MgZrTa2O8 (P2), neutral Mg-on-Ta antisite defect (Mg_Ta) (site 2 of 2), 24-atom host supercell; HSE06 hybrid DFT; computed largest eigenvalue gap in the neighborhood of the Fermi level 3.245 eV; computed energy separation between the highest filled and lowest empty states 1.747 eV; total spin magnetic moment of the cell 1.001 μB; max. atomic spin moment m_s 0.716 μB
HfPd5In4(110) surface (P4/mmm), 9.4-Å-thick slab; HSE06 hybrid DFT; WF 4.39 eV